high-temperature clinoenstatite (MgSiO3), +3% biaxial strain in the (001) plane, other dimensions held | PET-MAD-S 1.6 (machine-learned potential) | energy relative to the unstrained cell: 13.81 meV/atom | mean in-plane stress, positive in tension: 6.146 GPa
ZrTiVN (zirconium titanium vanadium nitride) (P-6m2), -3% biaxial strain in the (0001) plane | PET-OMAD-S (machine-learned potential) | energy relative to the unstrained cell: 26.10 meV/atom | mean in-plane stress, positive in tension: -10.31 GPa
WTiCN (P3m1), -3% uniaxial strain along [0001], other dimensions held | PET-OMat-S (machine-learned potential) | energy relative to the unstrained cell: 22.83 meV/atom | uniaxial stress, positive in tension: -24.29 GPa
cubic ZnTe, +1.5% biaxial strain in the (110) plane, other dimensions held | bond-order (force field) | energy relative to the unstrained cell: 4.783 meV/atom | mean in-plane stress, positive in tension: 1.767 GPa
Pt3Ni4Ge3Si (P3m1), +1.6% biaxial strain in the (0001) plane, other dimensions held | MACE-MPA-0 (machine-learned potential) | energy relative to the unstrained cell: 7.530 meV/atom | mean in-plane stress, positive in tension: 4.946 GPa
AuPb2Sn2 (Ccc2), +1% biaxial strain in the (001) plane | MACE-MPA-0 (machine-learned potential) | energy relative to the unstrained cell: 0.865 meV/atom | mean in-plane stress, positive in tension: 0.487 GPa
MnFe2Si (R-3m), -1% biaxial strain in the (11-20) plane | CHGNet 0.3.0 (machine-learned potential) | energy relative to the unstrained cell: 1.583 meV/atom | mean in-plane stress, positive in tension: -2.362 GPa
InFe3O6 (indium iron oxide) (R3), +1.5% biaxial strain in the (0001) plane | GGA-PBEsol (remark: doubtful) | energy relative to the unstrained cell: 4.322 meV/atom
PtTiSiGe (Pmn2_1), +2% uniaxial strain along [100] | r²SCAN | energy relative to the unstrained cell: 2.599 meV/atom | uniaxial stress, positive in tension: 2.709 GPa
elpasolite YLiCs2Cl6 (Fm-3m), -0.5% biaxial strain in the (110) plane | GGA-PBE | energy relative to the unstrained cell: 0.237 meV/atom | mean in-plane stress, positive in tension: -0.190 GPa
rock-salt CsF (Fm-3m), +1.5% biaxial strain in the (001) plane | rev-vdW-DF2 | energy relative to the unstrained cell: 2.132 meV/atom | mean in-plane stress, positive in tension: 0.789 GPa
Ge5Si3 (Cm), -3% biaxial strain in the (001) plane | PET-OMAD-S (machine-learned potential) | energy relative to the unstrained cell: 19.40 meV/atom | mean in-plane stress, positive in tension: -4.945 GPa
Ti2Si3C5 (R3m), -1.2% biaxial strain in the (0001) plane | GGA-PBEsol | energy relative to the unstrained cell: 4.537 meV/atom | mean in-plane stress, positive in tension: -5.364 GPa
rocksalt TiN (Fm-3m), +1.5% biaxial strain in the (110) plane | GFN1-xTB (tight binding) | energy relative to the unstrained cell: 5.532 meV/atom | mean in-plane stress, positive in tension: 5.671 GPa
ZrMoN2 (zirconium molybdenum nitride) (P-3m1), +3% biaxial strain in the (11-20) plane, other dimensions held | PET-OMat-S (machine-learned potential) | energy relative to the unstrained cell: 38.95 meV/atom | mean in-plane stress, positive in tension: 17.61 GPa
MgZn2O3 (magnesium zinc oxide) (P3m1), -1.5% biaxial strain in the (10-10) plane | PET-OMat-S+D3(BJ) (machine-learned potential) | energy relative to the unstrained cell: 2.989 meV/atom | mean in-plane stress, positive in tension: -2.584 GPa
SbAsN2, sheet, +1.5% biaxial strain in its plane | GGA-PBE | energy relative to the unstrained cell: 3.361 meV/atom | mean in-plane stress, positive in tension: 1.140 N/m
Mg3Zn5O8 (Pm), -1% uniaxial strain along [001] | rigid-ion Morse (force field) | energy relative to the unstrained cell: 0.379 meV/atom | uniaxial stress, positive in tension: -1.017 GPa
BiTl2SbSe4 (C2/m), -2% biaxial strain in the (010) plane | GGA-PBEsol | energy relative to the unstrained cell: 5.980 meV/atom | mean in-plane stress, positive in tension: -1.716 GPa
ordered Si0.5Ge0.5 (P-6m2), -0.5% biaxial strain in the (10-10) plane | MS2 | energy relative to the unstrained cell: 0.731 meV/atom | mean in-plane stress, positive in tension: -1.029 GPa
InAlO3 (indium aluminum oxide) (Cm), -1% biaxial strain in the (001) plane | DFT-LDA | energy relative to the unstrained cell: 1.545 meV/atom | mean in-plane stress, positive in tension: -1.900 GPa
ordered SnS1.25Se0.75 (R3m), +0.8% biaxial strain in the (0001) plane | DFT-LDA | energy relative to the unstrained cell: 0.881 meV/atom | mean in-plane stress, positive in tension: 0.795 GPa
orthorhombic tridymite (SiO2) (C222_1), +0.75% uniaxial strain along [100] | PBE+D3(BJ) | energy relative to the unstrained cell: -0.015 meV/atom | uniaxial stress, positive in tension: 0.435 GPa
Ge2ZrTiO6 (R3m), +2.4% uniaxial strain along [0001] | GGA-PBE | energy relative to the unstrained cell: 2.210 meV/atom | uniaxial stress, positive in tension: 2.388 GPa